DFT results

Calculations on ZrTiAs in I4/mmm with r²SCAN yield a lattice constant a of 3.783 Å, a c-axis lattice parameter of 14.84 Å, a theoretical density of 6.695 g/cm3, a ⟨dNN⟩ of 2.714 Å and an average distance from Ti to its 8 nearest neighbors of 2.685 Å. Experiment gives ZrTiAs (I4/mmm) a = 3.793, c = 14.802 Å (La2Sb type).
With r²SCAN, we obtain for YC3O6H3 in R3m a lattice constant a of 10.36 Å, a c-axis lattice parameter of 3.963 Å, a theoretical density of 3.029 g/cm3 and a ⟨dNN⟩ of 1.268 Å.
Calculations on monoclinic HfSnSi₂CGe₃ in Cm with r²SCAN (remark: doubtful: two programs disagree under PBEsol) yield a lattice constant a of 13.46 Å.
Calculations on AuSbS2 in Cm with r2SCAN+D3(BJ) (remark: doubtful) yield a lattice constant a of 12.23 Å.
With r2SCAN+D3(BJ), we obtain for monoclinic In₃GaTe₂Se₂ in Cm a lattice constant a of 17.76 Å, a cell length b of 4.098 Å, a c-axis lattice parameter of 7.107 Å, a theoretical density of 5.386 g/cm3, a ⟨dNN⟩ of 2.639 Å and a conventional-cell β of 99.50 degrees.
Calculations on zinc-blende InN (P = 2.5 GPa) with r²SCAN yield a lattice constant a of 4.971 Å, a theoretical density of 6.968 g/cm3, a ⟨dNN⟩ of 2.152 Å, a shortest N–X distance (X in the first shell) of 2.152 Å, a maximum first-shell N–neighbour separation r_max of 2.152 Å and a ΔV/V0 of -1.704 %. Experimentally, InN (cubic, F-43m) at ambient pressure has a = 4.98 Å (300 K) and a density of 6.97 g/cm³ (X-ray).
With r²SCAN, we obtain for orthorhombic NaIn₂I₃ in Immm a lattice constant a of 4.722 Å, a cell length b of 6.852 Å, a c-axis lattice parameter of 14.75 Å, a theoretical density of 4.407 g/cm3, a ⟨dNN⟩ of 3.327 Å and a shortest Na–X distance (X in the first shell) of 3.232 Å.
With r²SCAN, we obtain for rhombohedral SrBi₂ZrO₆ in R3 (P = 2 GPa) a lattice constant a of 6.002 Å, a c-axis lattice parameter of 14.82 Å, a theoretical density of 7.464 g/cm3, a ⟨dNN⟩ of 2.181 Å, a shortest O–X distance (X in the first shell) of 2.053 Å and a maximum first-shell O–neighbour separation r_max of 2.403 Å.
With r²SCAN, we obtain for orthorhombic Al₅PAsSb₃ in Imm2 (P = 1 GPa) a lattice constant a of 4.182 Å, a cell length b of 4.183 Å, a c-axis lattice parameter of 29.42 Å, a theoretical density of 3.911 g/cm3, a ⟨dNN⟩ of 2.540 Å and a shortest As–X distance (X in the first shell) of 2.483 Å.
With r²SCAN, we obtain for trigonal Ru₂NiAl₃ in P3̄m1 (+4.5% isotropic strain within the (0001) plane) a lattice constant a of 4.353 Å, a c-axis lattice parameter of 4.976 Å, a theoretical density of 6.952 g/cm3, a ⟨dNN⟩ of 2.482 Å, a shortest Ni–X distance (X in the first shell) of 2.488 Å and a maximum first-shell Ni–neighbour separation r_max of 2.656 Å.
Calculations on tetragonal Ga₂AlPAs₂ in I4̄m2 (P = 2 GPa) with r²SCAN yield a lattice constant a of 3.928 Å, a c-axis lattice parameter of 16.65 Å, a theoretical density of 4.490 g/cm3, a ⟨dNN⟩ of 2.394 Å, a shortest Al–X distance (X in the first shell) of 2.422 Å and a maximum first-shell Al–neighbour separation r_max of 2.422 Å.
With r²SCAN, we obtain for LaPt4Pd in P-6m2 a lattice constant a of 5.397 Å, a c-axis lattice parameter of 4.419 Å, a theoretical density of 15.28 g/cm3 and a ⟨dNN⟩ of 2.767 Å.